When the reaction BCl3(g) → BCl2* + Cl* (dissociative adsorption) at the two atoms of one dimer (bare Si and bare Si) on otherwise H-covered Si(001)-2×1 (2.36 nm² cell) is calculated with r2SCAN+rVV10, the zero-point vibrational energy (ZPVE) correction to the reaction energy of the product relative to the separated reactants is 0.03 eV.
When the reaction BH3(g) → BH2* + H* (dissociative adsorption) at the two atoms of one dimer (bare Si and bare Si) on clean Si-terminated Ge(001)-(2×1) (2.56 nm² supercell) is calculated with r2SCAN+rVV10, the zero-point vibrational energy (ZPVE) correction to the reaction energy of the product relative to the separated reactants is 0.07 eV.
When the reaction Si-O + HF → Si-F + H-O of one molecule with one Si-O bond in amorphous Al2SiO5 (at one 1.57 Å bond picked for a low transition state, with the attacked Si bonded to 4 O, and the leaving O to 1 Si and 1 Al at an angle of 121° to the bond) is calculated with r2SCAN+rVV10 (remark: a learned potential made the glass; other bonds change too; the attacked bond doesn't fully break), the ZPE correction to ΔE_rxn (relative to the separated gas molecule and glass) is 0.11 eV.
When the reaction H2S(g) → SH* + H* (dissociative adsorption) at the two atoms of one dimer (bare As and bare As) on clean GaAs(001)-β2(2×4) (the dimer is a top one, 2.55 nm² cell) is calculated with r2SCAN+rVV10, the zero-point vibrational energy (ZPVE) correction to the reaction energy of the product relative to the separated reactants is 0.05 eV.
When the reaction GeH3* → GeH2* + H* (decomposition of an adsorbed fragment; the group's H moves to a surface Ge atom that is bonded to its site, and its Ge atom bonds to a surface Ge atom that is bonded to its site) at neighbouring atoms of two dimers in one row (Ge-GeH3 and Ge-H) on clean Ge(001)-(2×1) apart from the reaction site (2.56 nm² supercell) is calculated with r2SCAN+rVV10 (remark: a state with two lone dangling bonds may have a lower, spin-polarized form), the difference in zero-point energy between products and reactants (products minus reactants) is -0.01 eV.
When the reaction Hf(NEtMe)4 → Hf(NEtMe)3* + NEtMe* (dissociative adsorption) on bare α-quartz SiO2(0001), closed by siloxane bridges (1.44 nm² cell) is calculated with r2SCAN+rVV10 (remark: may be largely strain), the zero-point vibrational energy (ZPVE) correction to the reaction energy of the product relative to the separated reactants is 0.04 eV.
We ran r2SCAN+rVV10 on the etch step (*N)2SiF2 + COF2(g) → (*N)SiF3 + *N(COF) (COF2 breaking the Si-N back bond; once the site has reacted with 1 HF) on amorphous Si3N4 with 4.3 F and 4.3 NH per nm² (at the Si that starts bonded to F at 1.58, F at 1.58, N at 1.72 and N at 1.74 Å, whose 1.72 Å bond breaks, 1.16 nm² cell) (remark: its edge-sharing tetrahedra may be unusually reactive; one patch of a glass that a learned potential made; one site of one small amorphous model; the surface is metastable, as it has a lower form) and found that its change in zero-point energy from the separated reactants to the product is 0.05 eV.
We ran r2SCAN+rVV10 on the ligand transfer Cl* + Al(CH3)3 → CH3* + AlCl(CH3)2, which hands CH3 to a top Ni atom (originally bonded to 5 Cl) on NiCl2(10-14) slab (1.44 nm² supercell) (remark: its electronic state is in doubt; the product has a lower form) and found that its ZPE(separated products) − ZPE(separated reactants) is 0.00 eV.